First-principles data

Q: What does HISS+SOC give for a (100) slab of TiPtSi₂ (titanium platinum silicide) (Pmn2₁, no. 31) (10.0 Å film)?
A: The density of electronic states g(E) within roughly 0.2 eV on either side of the Fermi level is 0.301 states/eV per atom.

Q: What does rVV10 give for CaMnCl₆ (calcium manganese chloride) (C2, no. 5)?
A: The net magnetization is 0.38 μ_B/atom.

Task: estimate the AM05 result for neutral antisite Mo on the Nb sublattice (Mo_Nb) in intermetallic NbVMo₂ (Fm3̄m, no. 225) (32-atom cell, from the pure elements) (remark: doubtful: it includes the strain energy of another functional's geometry).
Answer: E_form 0.00 eV

Q: What does DFT-HSE06 give for intermetallic Ti₂CoGa (P4/mmm, no. 123)?
A: The density of electronic states g(E) within roughly 0.2 eV on either side of the Fermi level is 0.491 states/eV per atom and the average Fermi velocity is 2.026 10⁵ m/s.